Task: estimate the r²SCAN result for PbSiGe₂ [P-4m2, no. 115].
Answer: DOS within ~0.4 eV of E_F 0.084 states/eV per atom

Task: estimate the DFT-LDA result for Hf₂ZrCN₂ [I4/mmm, no. 139].
Answer: DOS within ~0.4 eV of E_F 0.228 states/eV per atom

Task: estimate the GGA-PBE result for a neutral Lu-on-Co antisite in LuCoMnSi2 [I-4m2] (25-atom cell) (remark: doubtful).
Answer: DOS within ~0.4 eV of E_F 0.726 states/eV per atom, spin polarization P close to the Fermi level -22.56 %, net magnetic moment of the simulation cell (spin only) 8.156 μ_B and highest spin magnetic moment among all atomic sites 1.951 μ_B

Task: estimate the GGA-PBEsol result for a zinc-for-copper substitution in SrCuP [P6₃/mmc, no. 194] (1 in 8).
Answer: DOS within ~0.4 eV of E_F 0.239 states/eV per atom